At the r2SCAN+rVV10 with HSE06 band edges level, the CoSi2(111)/cubic ZnS(111)A contact, fit 2 (remark: this method failed a lab check: a barrier's change between two metals on one substrate) shows a barrier height ΦBn of 1.60 eV and a barrier height ΦBp of 1.80 eV.